{"compound": "C_Hf point defect close to the interface of amorphous HfO2 on amorphous SiO2", "system": "0.1 Å from interface 2 in a-SiO2, coordinated by 7 O", "method": "TASK", "remark": "one site in one model; a metastable level in HSE06; includes a wider rearrangement of the stack; not converged with the cell's size; the same calculation in HSE06 missed its lab check", "(+1/0) charge transition level above the a-HfO2 VBM [eV]": 0.01, "(0/-1) charge transition level above the a-HfO2 VBM [eV]": 4.44, "(-1/-2) charge transition level above the a-HfO2 VBM [eV]": 2.19, "(-2/-3) charge transition level above the a-HfO2 VBM [eV]": 4.98, "(-3/-4) charge transition level above the a-HfO2 VBM [eV]": 3.81}
{"compound": "interstitial O near the interface of amorphous HfO2 on amorphous Al2O3", "system": "3.2 Å into the amorphous HfO2 from interface 2, bonded to 1 Al + 1 Hf + 1 O at charge +2, bonded to 1 Al + 2 Hf at charge -2", "method": "DFT-HSE06", "remark": "one site in one model; a metastable level; this method missed its lab check", "(0/-1) charge transition level above the a-HfO2 VBM [eV]": 2.37, "depth of the (0/-1) defect level below the conduction band edge of amorphous HfO2 [eV]": 3.18, "(0/-1) charge transition level above the a-Al2O3 VBM [eV]": 2.12, "depth of the (0/-1) defect level below the conduction band edge of amorphous Al2O3 [eV]": 3.32}
{"compound": "Ga vacancy near the GaAs(110)/HfO2 interface", "system": "d = 5.0 Å from interface 2 into GaAs, bottom (110) face of GaAs facing HfO2, 4-fold As coordination", "method": "DFT-HSE06", "remark": "one site in one model; one charge is only metastable; the defect moves or rebonds away from this site; this method missed its lab check", "(+2/+1) charge transition level above the a-HfO2 VBM [eV]": 2.75, "depth of the (+2/+1) defect level below the conduction band edge of amorphous HfO2 [eV]": 2.80}